DFT-PBE gives Ba2TiSnO6 (barium titanium tin oxide) [P4mm] a calculated VBM–CBM gap of 2.71 eV.
HSE03 gives a nanosheet of CdCl2-type cobalt chloride (5-layer slab) an ionization potential of 8.09 eV.